Relaxed structures from a DFT study of Ir on Ga's site in GaAlSb2 (P-4m2)

They can include metastable forms and reference structures, such as a clean host or a free molecule. Learned potentials proposed many of the starting structures, and made any amorphous part.

A periodic cell (Al24Ga23IrSb48, charge +1, atomic moments summing to 0.6 μB), relaxed in r2SCAN+rVV10:
96
Lattice="8.6766 0 -12.2576 4.3383 13.0149 -6.1288 8.6766 4.3383 12.2576" pbc="T T T"
Sb 10.869 8.695 -13.824
Sb 10.856 13.027 -13.789
Sb 15.192 13.021 -13.782
Ga 13.018 8.682 -12.278
Ga 13.025 13.016 -12.261
Sb 8.597 2.157 -10.796
Sb 8.674 6.521 -10.763
Sb 13.008 6.512 -10.759
Sb 8.694 10.844 -10.762
Sb 13.025 10.847 -10.746
Sb 17.378 15.205 -10.717
Al 10.808 2.137 -9.237
Al 10.84 6.494 -9.22
Al 10.857 10.829 -9.207
Al 15.188 10.841 -9.198
Al 15.195 15.18 -9.198
Sb 10.822 4.32 -7.686
Sb 6.521 8.652 -7.663
Sb 10.853 8.657 -7.664
Sb 15.176 8.672 -7.66
Sb 10.828 13.006 -7.675
Sb 15.176 13.012 -7.658
Sb 6.49 4.335 -7.64
Sb 6.429 12.941 -7.635
Ga 12.996 4.322 -6.156
Ga 8.675 4.332 -6.142
Ga 8.69 8.662 -6.144
Ga 13.022 8.664 -6.129
Ga 8.659 13.002 -6.131
Ga 13 13.013 -6.141
Ga 17.346 13.014 -6.137
Sb 4.357 10.908 -4.718
Sb 4.314 2.148 -4.593
Sb 8.681 2.173 -4.61
Sb 4.335 6.502 -4.6
Sb 8.679 6.501 -4.617
Sb 13.017 6.485 -4.604
Sb 8.69 10.836 -4.621
Sb 13.008 10.848 -4.621
Sb 17.345 10.851 -4.606
Sb 13.002 15.185 -4.617
Sb 17.347 15.184 -4.612
Al 6.503 2.164 -3.077
Al 6.511 6.497 -3.075
Al 10.845 6.5 -3.073
Al 15.196 6.512 -3.054
Al 10.853 10.846 -3.069
Al 19.514 10.845 -3.074
Al 6.523 10.872 -3.093
Al 15.17 10.863 -3.08
Al 15.169 15.191 -3.075
Al 19.529 15.229 -3.108
Sb 6.495 8.688 -1.559
Sb 2.161 4.327 -1.525
Sb 6.518 4.332 -1.532
Sb 10.871 4.338 -1.531
Sb 10.833 8.677 -1.54
Sb 15.151 8.694 -1.539
Sb 10.842 13.016 -1.531
Sb 15.172 13.025 -1.533
Sb 15.298 4.346 -1.429
Ga 17.357 13.034 -0.051
Ir 0.048 0.043 0.026
Ga 4.343 4.334 -0.015
Ga 8.693 4.34 -0.002
Ga 13.037 4.351 0.025
Ga 8.667 8.695 -0.025
Ga 12.987 8.685 -0.005
Ga 17.322 8.71 -0.043
Ga 8.695 13.026 0.008
Ga 13.007 13.011 -0.005
Sb 4.311 2.165 1.503
Sb 8.656 6.525 1.504
Sb 12.982 6.527 1.529
Sb 8.678 10.854 1.516
Sb 13.009 10.851 1.522
Sb 13.022 15.184 1.511
Al 6.491 2.161 3.047
Al 6.494 6.506 3.05
Al 15.185 10.829 3.05
Al 15.198 15.136 3.029
Al 10.809 6.52 3.064
Al 15.133 6.522 3.074
Al 10.842 10.845 3.063
Al 10.886 15.191 3.09
Sb 6.489 4.333 4.584
Sb 10.831 4.344 4.593
Sb 10.83 8.682 4.612
Sb 10.845 13.014 4.609
Ga 8.658 4.329 6.11
Ga 13.003 4.337 6.109
Ga 8.658 8.684 6.127
Ga 12.983 8.67 6.142
Ga 13.023 13.005 6.11
Sb 8.661 6.504 7.634
Al 10.796 6.49 9.207

A periodic cell (Al24Ga23IrSb48), relaxed in r2SCAN+rVV10:
96
Lattice="8.6766 0 -12.2576 4.3383 13.0149 -6.1288 8.6766 4.3383 12.2576" pbc="T T T"
Sb 10.863 8.712 -13.826
Sb 10.841 13.011 -13.794
Sb 15.205 13.017 -13.788
Ga 8.693 8.67 -12.274
Ga 13.024 8.68 -12.289
Ga 13.021 13.01 -12.284
Sb 8.645 1.99 -10.869
Sb 8.675 6.464 -10.761
Sb 13.016 6.511 -10.758
Sb 13.034 10.839 -10.758
Sb 8.687 10.842 -10.731
Sb 17.368 15.204 -10.713
Al 10.823 2.109 -9.283
Al 10.845 6.492 -9.22
Al 10.875 10.829 -9.21
Al 15.191 10.836 -9.191
Al 6.532 10.869 -9.152
Al 15.177 15.178 -9.204
Sb 6.512 4.308 -7.688
Sb 10.832 4.295 -7.718
Sb 6.531 8.667 -7.666
Sb 10.861 8.658 -7.665
Sb 10.969 13.009 -7.688
Sb 15.231 13.011 -7.659
Sb 15.19 8.671 -7.637
Sb 6.644 12.985 -7.489
Ga 8.684 4.326 -6.168
Ga 12.992 4.317 -6.159
Ga 4.34 0 -6.128
Ga 4.341 4.333 -6.135
Ga 4.362 8.731 -6.145
Ga 8.696 8.68 -6.143
Ga 13.02 8.666 -6.119
Ga 8.87 13.005 -6.124
Ga 13.087 13.021 -6.124
Ga 17.376 13.02 -6.119
Sb 4.36 11.028 -4.744
Sb 4.327 2.163 -4.585
Sb 8.684 2.164 -4.635
Sb 4.345 6.535 -4.624
Sb 8.676 6.499 -4.643
Sb 13.006 6.477 -4.613
Sb 8.731 10.842 -4.606
Sb 13.024 10.847 -4.608
Sb 17.346 10.855 -4.586
Sb 13.013 15.19 -4.601
Sb 17.32 15.191 -4.599
Al 6.524 2.173 -3.081
Al 2.176 6.515 -3.073
Al 6.513 6.511 -3.087
Al 10.828 6.508 -3.083
Al 6.516 10.89 -3.134
Al 19.544 15.231 -3.144
Al 2.168 2.121 -2.999
Al 15.154 6.47 -3.017
Al 10.874 10.845 -3.04
Al 15.175 10.86 -3.049
Al 15.169 15.187 -3.038
Sb 10.734 4.339 -1.553
Sb 6.5 8.704 -1.579
Sb 2.158 4.338 -1.533
Sb 6.467 4.343 -1.54
Sb 10.843 8.667 -1.522
Sb 15.149 8.676 -1.529
Sb 10.856 13.023 -1.502
Sb 15.169 13.021 -1.493
Sb 15.06 4.365 -1.331
Ga 4.317 4.33 -0.004
Ga 8.61 4.343 0.001
Ga 12.827 4.349 0.021
Ga 17.329 8.614 -0.033
Ga 8.659 8.69 -0.024
Ga 12.996 8.675 0.018
Ga 8.688 13.026 0.019
Ga 13.006 13.04 0.05
Sb 4.37 2.159 1.516
Sb 8.652 6.522 1.512
Sb 12.957 6.51 1.543
Sb 8.682 10.844 1.524
Sb 13.005 10.849 1.538
Sb 13.014 15.212 1.588
Al 15.175 6.469 3.005
Al 6.517 2.178 3.084
Al 6.496 6.514 3.064
Al 10.803 6.526 3.089
Al 10.841 10.848 3.083
Al 15.188 10.832 3.053
Al 10.844 15.243 3.141
Sb 6.513 4.349 4.615
Sb 10.832 4.348 4.623
Sb 10.822 8.685 4.638
Sb 10.858 13.028 4.613
Ga 8.67 4.342 6.162
Ga 8.663 8.666 6.179
Sb 8.667 6.488 7.715
Ir 8.69 4.342 12.021

A periodic cell (Al24Ga23IrSb48, charge -2), relaxed in r2SCAN+rVV10:
96
Lattice="8.6766 0 -12.2576 4.3383 13.0149 -6.1288 8.6766 4.3383 12.2576" pbc="T T T"
Al 10.941 10.879 -15.377
Sb 10.864 8.685 -13.826
Sb 10.843 13.021 -13.788
Sb 15.204 13.001 -13.78
Ga 8.713 8.643 -12.285
Ga 13.009 8.66 -12.264
Ga 13.022 13.011 -12.276
Ga 8.633 4.205 -12.188
Sb 8.667 6.469 -10.755
Sb 8.704 10.816 -10.788
Sb 8.542 1.978 -10.725
Sb 12.998 6.483 -10.745
Sb 13.027 10.837 -10.746
Sb 17.373 15.199 -10.719
Al 6.556 10.826 -9.255
Al 10.755 2.127 -9.242
Al 6.516 6.518 -9.184
Al 10.826 6.5 -9.202
Al 10.847 10.862 -9.22
Al 15.197 10.853 -9.202
Al 6.477 2.22 -9.136
Sb 10.824 4.308 -7.685
Sb 6.495 8.693 -7.668
Sb 10.82 8.689 -7.69
Sb 15.183 8.676 -7.667
Sb 6.379 12.89 -7.654
Sb 10.841 13.006 -7.65
Sb 15.21 13.02 -7.655
Sb 6.481 4.38 -7.606
Ga 12.986 8.704 -6.173
Ga 8.59 12.973 -6.205
Ga 4.352 0.002 -6.13
Ga 8.675 4.342 -6.126
Ga 12.99 4.337 -6.148
Ga 4.327 4.363 -6.081
Ga 8.661 8.685 -6.142
Ga 4.376 8.804 -6.064
Ga 13.025 13.022 -6.148
Ga 17.39 13.047 -6.131
Sb 12.96 6.537 -4.669
Sb 4.298 2.164 -4.583
Sb 8.668 2.159 -4.61
Sb 8.661 6.513 -4.608
Sb 4.321 6.558 -4.596
Sb 8.683 10.843 -4.608
Sb 13.028 10.851 -4.619
Sb 17.368 10.853 -4.618
Sb 4.477 11.027 -4.593
Sb 13.021 15.183 -4.61
Sb 17.41 15.238 -4.639
Al 6.491 2.152 -3.07
Al 10.842 2.179 -3.073
Al 6.491 6.497 -3.058
Al 10.828 6.51 -3.072
Al 15.117 6.55 -3.14
Al 10.851 10.835 -3.08
Al 15.199 10.851 -3.071
Al 15.229 15.205 -3.099
Al 2.168 6.471 -3.041
Al 6.551 10.792 -3.01
Sb 2.114 4.281 -1.511
Sb 6.479 4.32 -1.524
Sb 10.842 4.343 -1.527
Sb 15.295 4.48 -1.545
Sb 6.538 8.635 -1.475
Sb 10.852 8.674 -1.518
Sb 15.191 8.679 -1.542
Sb 10.85 13.007 -1.538
Sb 15.205 13.033 -1.545
Ga 13.093 4.389 -0.084
Ga 4.296 4.3 -0.008
Ga 8.664 4.333 -0.021
Ga 8.701 8.659 0.038
Ga 13.032 8.673 -0.005
Ga 8.686 13.032 0.006
Ga 13.028 13.024 -0.018
Sb 4.286 2.114 1.5
Sb 8.687 6.48 1.542
Sb 13.021 6.507 1.523
Sb 8.704 10.855 1.53
Sb 13.03 10.851 1.514
Sb 13.023 15.181 1.511
Al 6.475 2.156 3.03
Al 6.495 6.498 3.055
Al 10.865 6.517 3.066
Al 10.875 10.895 3.084
Al 10.876 15.285 3.096
Sb 6.496 4.321 4.59
Sb 10.857 4.342 4.599
Sb 10.861 8.699 4.601
Sb 10.896 13.078 4.615
Ga 8.676 4.337 6.117
Ga 8.686 8.677 6.118
Sb 8.657 6.508 7.639
Al 10.797 6.41 9.235
Ir 8.659 4.332 12.213

A periodic cell (Al24Ga23IrSb48, charge -1, atomic moments summing to 0.6 μB), relaxed in r2SCAN+rVV10:
96
Lattice="8.6766 0 -12.2576 4.3383 13.0149 -6.1288 8.6766 4.3383 12.2576" pbc="T T T"
Al 10.901 10.884 -15.369
Sb 10.858 8.697 -13.812
Sb 10.842 13.021 -13.783
Sb 15.194 13.01 -13.787
Ga 8.693 8.67 -12.272
Ga 13.01 8.672 -12.262
Ga 13.019 13.009 -12.272
Ga 8.655 4.253 -12.224
Ga 8.679 13.016 -12.25
Sb 8.653 2.012 -10.778
Sb 8.67 6.479 -10.754
Sb 13.004 6.499 -10.742
Sb 8.671 10.84 -10.741
Sb 13.02 10.844 -10.738
Sb 17.346 15.186 -10.745
Al 10.81 2.148 -9.226
Al 6.518 2.171 -9.203
Al 6.512 6.505 -9.194
Al 10.832 6.501 -9.204
Al 15.193 10.849 -9.197
Al 6.507 10.857 -9.186
Al 10.841 10.86 -9.209
Sb 10.827 4.322 -7.677
Sb 6.502 8.674 -7.663
Sb 10.82 8.686 -7.681
Sb 15.188 8.679 -7.656
Sb 15.199 13.021 -7.657
Sb 6.496 4.337 -7.65
Sb 6.388 12.961 -7.561
Sb 10.84 13.012 -7.645
Ga 12.99 8.703 -6.17
Ga 8.632 12.995 -6.157
Ga 4.332 4.341 -6.103
Ga 8.67 4.335 -6.136
Ga 12.993 4.337 -6.148
Ga 8.664 8.684 -6.134
Ga 4.358 8.753 -6.096
Ga 13.024 13.023 -6.139
Ga 17.375 13.033 -6.136
Sb 12.967 6.535 -4.66
Sb 4.301 2.16 -4.576
Sb 8.662 2.162 -4.613
Sb 4.333 6.537 -4.607
Sb 8.657 6.509 -4.615
Sb 8.701 10.844 -4.598
Sb 13.029 10.852 -4.616
Sb 17.36 10.857 -4.611
Sb 4.44 10.969 -4.621
Sb 13.024 15.188 -4.607
Sb 17.384 15.217 -4.632
Al 6.492 2.158 -3.066
Al 10.835 2.175 -3.076
Al 2.169 6.5 -3.059
Al 6.496 6.505 -3.061
Al 10.825 6.514 -3.078
Al 15.123 6.542 -3.122
Al 10.866 10.839 -3.064
Al 15.194 10.85 -3.065
Al 15.215 15.202 -3.081
Al 6.547 10.819 -3.035
Sb 15.174 4.414 -1.568
Sb 2.136 4.323 -1.521
Sb 6.473 4.33 -1.526
Sb 10.812 4.345 -1.536
Sb 6.524 8.657 -1.495
Sb 10.848 8.674 -1.517
Sb 15.184 8.675 -1.532
Sb 10.857 13.015 -1.527
Sb 15.195 13.03 -1.536
Ir 17.239 4.305 -0.064
Ga 13.01 4.368 -0.051
Ga 4.304 4.317 -0.001
Ga 8.647 4.335 -0.012
Ga 8.689 8.668 0.025
Ga 13.021 8.674 -0.001
Ga 8.68 13.019 -0.007
Ga 13.028 13.028 -0.001
Sb 4.33 2.144 1.52
Sb 8.681 6.492 1.536
Sb 13.017 6.505 1.52
Sb 8.694 10.854 1.529
Sb 13.02 10.852 1.518
Sb 13.01 15.191 1.53
Al 6.503 2.169 3.055
Al 6.499 6.507 3.06
Al 10.856 6.514 3.07
Al 10.863 10.876 3.081
Al 10.835 15.233 3.066
Sb 6.503 4.337 4.602
Sb 10.851 4.345 4.608
Sb 10.85 8.689 4.609
Sb 10.873 13.058 4.611
Ga 8.675 4.338 6.129
Ga 8.682 8.675 6.136
Sb 8.659 6.504 7.658
Al 10.8 6.453 9.246

A periodic cell (Al24Ga23IrSb48, charge +1, atomic moments summing to 0.6 μB), relaxed in r2SCAN+rVV10:
96
Lattice="8.6766 0 -12.2576 4.3383 13.0149 -6.1288 8.6766 4.3383 12.2576" pbc="T T T"
Sb 10.854 8.685 -13.806
Sb 10.842 13.02 -13.774
Sb 15.187 13.022 -13.773
Ga 13.012 8.678 -12.272
Ga 13.015 13.012 -12.257
Sb 13.012 6.504 -10.755
Sb 8.692 10.831 -10.757
Sb 8.595 2.095 -10.745
Sb 8.674 6.485 -10.744
Sb 13.018 10.839 -10.745
Sb 17.367 15.203 -10.722
Al 10.829 2.144 -9.218
Al 10.847 6.501 -9.209
Al 10.852 10.834 -9.203
Al 15.181 10.845 -9.198
Al 15.188 15.183 -9.194
Sb 10.828 4.323 -7.677
Sb 6.524 8.673 -7.669
Sb 10.857 8.663 -7.659
Sb 15.18 8.671 -7.662
Sb 6.448 12.966 -7.673
Sb 10.829 13.011 -7.675
Sb 15.175 13.013 -7.66
Sb 6.501 4.351 -7.639
Ga 8.677 4.335 -6.131
Ga 13.006 4.331 -6.148
Ga 8.69 8.669 -6.141
Ga 13.024 8.668 -6.127
Ga 8.659 13.005 -6.141
Ga 12.999 13.013 -6.142
Ga 17.343 13.012 -6.132
Sb 4.314 10.96 -4.681
Sb 4.332 2.174 -4.612
Sb 8.681 2.166 -4.611
Sb 4.335 6.543 -4.609
Sb 8.687 6.503 -4.614
Sb 13.023 6.484 -4.601
Sb 8.678 10.839 -4.625
Sb 13.009 10.843 -4.619
Sb 17.347 10.842 -4.612
Sb 13.001 15.182 -4.624
Sb 17.338 15.18 -4.611
Al 6.505 2.171 -3.078
Al 6.512 6.511 -3.08
Al 10.851 6.506 -3.066
Al 15.208 6.509 -3.057
Al 10.845 10.847 -3.074
Al 19.515 10.844 -3.073
Al 6.512 10.885 -3.092
Al 15.177 10.855 -3.078
Al 15.165 15.187 -3.07
Al 19.507 15.211 -3.079
Sb 6.484 8.693 -1.562
Sb 2.167 4.325 -1.532
Sb 6.518 4.34 -1.54
Sb 10.868 4.337 -1.53
Sb 10.836 8.679 -1.537
Sb 15.164 8.681 -1.534
Sb 10.836 13.017 -1.538
Sb 15.178 13.017 -1.53
Sb 15.285 4.339 -1.434
Ir 0.056 0.044 -0.015
Ga 4.346 4.339 -0.019
Ga 8.687 4.343 -0.01
Ga 13.032 4.343 0.019
Ga 17.34 8.647 -0.024
Ga 8.66 8.695 -0.03
Ga 12.998 8.678 -0.006
Ga 8.69 13.024 0.013
Ga 13.006 13.006 -0.015
Ga 17.357 12.998 -0.026
Sb 4.317 2.164 1.495
Sb 8.658 6.52 1.496
Sb 12.986 6.516 1.522
Sb 8.67 10.844 1.515
Sb 13.005 10.845 1.516
Sb 13.011 15.179 1.5
Al 6.49 2.166 3.045
Al 6.498 6.509 3.048
Al 15.175 10.835 3.05
Al 15.191 15.145 3.012
Al 10.815 6.516 3.058
Al 15.125 6.516 3.094
Al 10.839 10.845 3.056
Al 10.879 15.188 3.078
Sb 6.494 4.335 4.583
Sb 10.833 4.342 4.595
Sb 10.838 8.68 4.602
Sb 10.837 13.015 4.602
Ga 8.66 4.334 6.111
Ga 13.005 4.337 6.121
Ga 8.668 8.681 6.118
Ga 13 8.696 6.127
Ga 13.025 13.045 6.093
Sb 8.669 6.501 7.633
Al 10.826 6.502 9.177

A periodic cell (Al12Ga11IrSb24), relaxed in r2SCAN+rVV10:
48
Lattice="-4.3383 -8.6766 -6.1288 4.3383 -8.6766 6.1288 -8.6766 4.3383 6.1288" pbc="T T T"
Al -2.217 -10.807 -3.088
Al -2.213 -6.529 -3.095
Al -6.557 -6.482 -2.999
Sb -2.158 -12.997 -1.538
Sb -6.536 -8.663 -1.486
Sb -2.143 -8.664 -1.506
Sb -2.177 -4.358 -1.519
Sb -6.495 -4.298 -1.488
Ga -4.313 -13.016 0.005
Ga -4.327 -8.654 -0.015
Ir -12.802 -4.335 -0.01
Ga -8.685 -4.328 -0.002
Ga -4.331 -4.333 0.041
Ga 0.005 -4.271 0.008
Sb -0.117 -15.334 1.539
Sb -4.283 -10.824 1.49
Sb -8.702 -6.49 1.532
Sb -4.336 -6.516 1.545
Sb -8.708 -2.158 1.517
Sb -0.121 -2.025 1.53
Sb 0.064 -10.873 1.561
Sb 0.048 -6.486 1.564
Sb -4.373 -2.163 1.557
Al -6.446 -10.822 3.005
Al -2.133 -10.842 3.063
Al -6.525 -6.513 3.077
Al -2.149 -6.51 3.073
Al -6.554 -2.164 3.078
Al -2.23 -2.168 3.128
Sb -6.48 -13.009 4.5
Sb -6.49 -8.699 4.603
Sb -2.1 -8.682 4.606
Sb -2.157 -4.356 4.623
Sb -6.505 -4.338 4.608
Sb -6.511 0.024 4.604
Sb 2.38 -8.699 4.769
Ga -8.663 -8.754 6.139
Ga -4.302 -8.683 6.105
Ga 0.094 -8.703 6.129
Ga -4.33 -4.348 6.134
Ga -8.65 -4.339 6.157
Ga -4.366 0.004 6.163
Sb -4.319 -6.524 7.641
Sb 0.029 -6.523 7.629
Sb -4.316 -2.182 7.657
Al -2.134 -6.525 9.136
Al -6.432 -6.511 9.238
Al -6.439 -2.191 9.249

A periodic cell (Al24Ga23IrSb48), relaxed in r2SCAN+rVV10 with forces of up to 0.12 eV/Å left:
96
Lattice="8.6766 0 -12.2576 4.3383 13.0149 -6.1288 8.6766 4.3383 12.2576" pbc="T T T"
Sb 10.882 8.692 -13.839
Sb 10.846 13.029 -13.774
Sb 15.189 13.027 -13.765
Ga 13.018 8.679 -12.273
Ga 13.016 13.014 -12.248
Sb 8.685 6.503 -10.755
Sb 13.008 6.506 -10.755
Sb 8.735 10.815 -10.799
Sb 8.53 2.186 -10.666
Sb 13.027 10.842 -10.733
Sb 17.392 15.206 -10.705
Al 10.789 2.158 -9.208
Al 6.515 6.494 -9.199
Al 10.844 6.497 -9.202
Al 10.86 10.822 -9.194
Al 15.193 10.838 -9.19
Al 15.207 15.185 -9.182
Sb 10.839 4.333 -7.655
Sb 6.507 8.651 -7.658
Sb 15.179 8.667 -7.653
Sb 6.405 12.824 -7.711
Sb 10.814 13.005 -7.667
Sb 6.477 4.379 -7.583
Sb 10.853 8.656 -7.64
Sb 15.182 13.01 -7.648
Ga 8.605 12.985 -6.173
Ga 8.682 4.335 -6.114
Ga 13.014 4.333 -6.133
Ga 4.308 4.369 -6.069
Ga 4.346 8.732 -6.115
Ga 8.674 8.659 -6.132
Ga 13.025 8.657 -6.111
Ga 12.993 13.011 -6.144
Ga 17.363 13.02 -6.132
Sb 4.348 11.012 -4.746
Sb 4.314 2.159 -4.574
Sb 8.688 2.17 -4.589
Sb 4.326 6.546 -4.577
Sb 8.687 6.504 -4.592
Sb 13.04 6.485 -4.572
Sb 8.68 10.842 -4.621
Sb 13.012 10.846 -4.615
Sb 17.351 10.845 -4.612
Sb 12.996 15.183 -4.616
Sb 17.353 15.195 -4.61
Al 6.505 2.166 -3.065
Al 6.507 6.507 -3.061
Al 10.857 6.499 -3.053
Al 10.844 10.837 -3.076
Al 15.181 10.839 -3.078
Al 19.51 10.824 -3.059
Al 6.499 10.894 -3.105
Al 10.808 15.165 -3.094
Al 15.174 15.181 -3.077
Al 19.546 15.241 -3.116
Al 15.23 6.489 -3.03
Sb 6.493 8.709 -1.56
Sb 2.157 4.301 -1.519
Sb 6.515 4.337 -1.52
Sb 10.9 4.34 -1.507
Sb 10.85 8.678 -1.526
Sb 15.178 8.679 -1.526
Sb 10.834 13.006 -1.539
Sb 15.187 13.008 -1.541
Sb 15.388 4.326 -1.405
Ga 17.388 12.997 -0.063
Ir 0.138 0.173 0.04
Ga 4.333 4.319 -0.004
Ga 8.702 4.341 -0.006
Ga 13.108 4.357 0.007
Ga 8.666 8.7 -0.029
Ga 13.013 8.675 0.004
Ga 17.337 8.66 0.002
Ga 8.689 13.026 0.019
Ga 13.008 12.999 -0.028
Sb 4.284 2.139 1.5
Sb 8.658 6.527 1.504
Sb 12.998 6.519 1.538
Sb 13.02 10.848 1.518
Sb 8.687 10.85 1.526
Sb 13.024 15.165 1.492
Al 15.24 15.074 2.953
Al 6.495 6.502 3.051
Al 10.82 6.513 3.059
Al 10.857 10.842 3.068
Al 10.904 15.196 3.1
Al 15.096 6.57 3.161
Sb 6.494 4.325 4.581
Sb 10.843 4.338 4.594
Sb 10.852 8.677 4.613
Sb 10.86 13.01 4.608
Ga 8.668 4.325 6.109
Ga 13.012 4.343 6.13
Ga 8.675 8.676 6.12
Sb 8.68 6.501 7.634
Al 10.808 6.437 9.229

A periodic cell (Al24Ga23IrSb48), relaxed in r2SCAN+rVV10:
96
Lattice="8.6766 0 -12.2576 4.3383 13.0149 -6.1288 8.6766 4.3383 12.2576" pbc="T T T"
Al 10.864 10.881 -15.348
Sb 10.872 8.681 -13.822
Sb 10.837 13.018 -13.761
Sb 15.192 13.028 -13.76
Ga 8.706 8.642 -12.301
Ga 13.016 8.677 -12.268
Ga 8.665 4.263 -12.223
Ga 13.015 13.015 -12.248
Sb 13.007 6.498 -10.752
Sb 8.728 10.802 -10.785
Sb 8.679 6.482 -10.742
Sb 13.024 10.839 -10.734
Sb 17.384 15.201 -10.709
Sb 8.518 2.102 -10.626
Al 10.796 2.158 -9.196
Al 10.846 6.506 -9.197
Al 10.858 10.833 -9.191
Al 15.19 10.843 -9.191
Al 15.204 15.188 -9.18
Sb 6.427 12.868 -7.765
Sb 10.84 4.335 -7.656
Sb 6.513 8.67 -7.663
Sb 15.182 8.666 -7.657
Sb 10.812 13.009 -7.66
Sb 6.483 4.392 -7.583
Sb 10.859 8.664 -7.641
Sb 15.18 13.01 -7.648
Ga 8.595 12.988 -6.177
Ga 8.683 4.337 -6.111
Ga 13.021 4.333 -6.132
Ga 4.314 4.383 -6.089
Ga 8.679 8.665 -6.132
Ga 13.029 8.659 -6.111
Ga 4.348 8.771 -6.129
Ga 12.993 13.009 -6.139
Ga 17.36 13.018 -6.128
Sb 4.321 11.056 -4.711
Sb 4.329 2.177 -4.599
Sb 8.691 2.165 -4.593
Sb 8.692 6.504 -4.594
Sb 13.043 6.479 -4.578
Sb 4.328 6.575 -4.594
Sb 8.666 10.84 -4.623
Sb 13.014 10.84 -4.611
Sb 17.354 10.839 -4.613
Sb 12.998 15.18 -4.616
Sb 17.353 15.188 -4.606
Al 6.506 2.169 -3.069
Al 2.163 6.484 -3.056
Al 6.508 6.516 -3.068
Al 10.861 6.502 -3.052
Al 10.837 10.841 -3.078
Al 15.186 10.841 -3.071
Al 6.49 10.901 -3.098
Al 15.174 15.183 -3.075
Al 15.233 6.49 -3.033
Sb 6.487 8.707 -1.56
Sb 2.154 4.294 -1.517
Sb 6.515 4.341 -1.528
Sb 10.904 4.338 -1.506
Sb 10.851 8.68 -1.528
Sb 15.187 8.673 -1.517
Sb 10.835 13.009 -1.54
Sb 15.189 13.011 -1.535
Sb 15.393 4.327 -1.418
Ir 0.157 0.164 0.002
Ga 4.334 4.319 -0.005
Ga 8.699 4.34 -0.009
Ga 13.117 4.346 0.003
Ga 8.666 8.698 -0.029
Ga 13.016 8.67 0.006
Ga 8.693 13.027 0.022
Ga 13.008 12.999 -0.028
Ga 17.346 17.35 0.006
Sb 4.282 2.135 1.499
Sb 8.659 6.52 1.5
Sb 13.004 6.507 1.536
Sb 8.681 10.843 1.522
Sb 13.014 10.843 1.517
Sb 13.019 15.162 1.488
Al 15.233 15.09 2.949
Al 6.469 2.155 3.035
Al 6.496 6.503 3.05
Al 10.823 6.514 3.054
Al 10.851 10.845 3.064
Al 15.182 10.839 3.061
Al 10.9 15.205 3.09
Al 15.088 6.563 3.184
Sb 6.498 4.324 4.58
Sb 10.841 4.339 4.593
Sb 10.85 8.677 4.607
Sb 10.854 13.018 4.602
Ga 8.667 4.326 6.108
Ga 8.677 8.675 6.118
Sb 8.677 6.496 7.629
Al 10.825 6.461 9.193

A periodic cell (Al12Ga11IrSb24), relaxed in r2SCAN+rVV10:
48
Lattice="-4.3383 -8.6766 -6.1288 4.3383 -8.6766 6.1288 -8.6766 4.3383 6.1288" pbc="T T T"
Al -2.121 -10.876 -2.977
Al -6.49 -6.524 -3.028
Al -2.112 -6.492 -2.976
Sb -2.144 -13.088 -1.508
Sb -6.514 -8.684 -1.49
Sb -2.141 -8.689 -1.479
Sb -6.58 -4.345 -1.493
Sb -2.199 -4.288 -1.493
Ga -4.311 -13.051 0.016
Ga -4.336 -8.687 0.023
Ga -8.828 -4.353 -0.009
Ga -4.381 -4.333 0.026
Ga -0.017 -4.215 0.021
Ir -0.13 -0.014 0.034
Sb -4.345 -10.877 1.531
Sb -0.011 -10.93 1.482
Sb -8.697 -6.516 1.526
Sb -4.34 -6.517 1.538
Sb -0.022 -6.466 1.478
Sb -8.683 -2.184 1.518
Sb -4.308 -2.158 1.535
Sb 0.077 -15.353 1.613
Sb 0.075 -2.034 1.604
Al -6.548 -10.878 3.032
Al -6.504 -2.167 3.048
Al -2.161 -10.884 3.058
Al -6.522 -6.526 3.058
Al -2.156 -6.52 3.061
Al -2.144 -2.167 3.096
Sb 2.297 -8.69 4.468
Sb -6.748 -13.032 4.639
Sb -6.501 -8.72 4.576
Sb -2.089 -8.705 4.58
Sb -2.139 -4.36 4.606
Sb -6.507 -4.347 4.584
Sb -6.544 0.009 4.589
Ga -8.643 -8.841 6.143
Ga -4.295 -8.728 6.069
Ga 0.13 -8.689 6.101
Ga -8.654 -4.355 6.145
Ga -4.332 -4.359 6.102
Ga -4.372 0.01 6.115
Sb -4.339 -6.554 7.587
Sb -4.353 -2.178 7.599
Sb 0.022 -6.533 7.671
Al -6.515 -6.555 9.108
Al -6.527 -2.155 9.11
Al -2.201 -6.517 9.16
